According to DFT-r2SCAN, Mo1 W1 Zr1 (#74) has a DOS near E<sub>F</sub> (about ±0.2 eV) of 0.460 states/eV per atom.